Calculated properties

When W on Hf's site in monoclinic HfO2 in P21/c (charge -2, spin 1, about C1 symmetry, nucleus: O with 2 Hf at 2.00 to 2.09 Å and 1 W at 2.03 Å, 2.03 Å from the atom with the most spin) is calculated with HSE06 (remark: this charge is never the stable one), the atomic p spin population ρ_p (PAW sphere) is 0.018 electrons.